{"formula": "H_i in a melt-quenched a-InGaZnO₄ model, dT/dt = -270 K/ps during the quench", "case": "electron chemical potential at the CBM, ½H₂ as the reservoir", "xc": "HISS", "remark": "a learned potential made the glass; the activation energy is too high, to judge by measurements", "σ(E_f,min + Em,LR) over samples, q = +1 [eV]": 0.16}